Formula, Symmetry, Method, Volume per atom [Å³ per atom]
Mg₂CdCaSe₄, Cm, SevenNet-l3i5 (machine-learned potential), 29.7
GaAl₅P₅N, Cm, GGA-PBE, 18.9